Simulation summary

amorphous InGaZnO4 (cooled at 270 K/ps), In atom (neighbours O at 2.08, 2.11, 2.13, 2.16 and 2.18 Å; nearest metal Zn at 3.06 Å), defect-free, quenched sample 4
functional: r²SCAN ΔSCF
remark: not checked against measurements; a learned potential made the glass
EB(In 3d) − ⟨EB(In 3d, defect-free film)⟩: 0.18 eV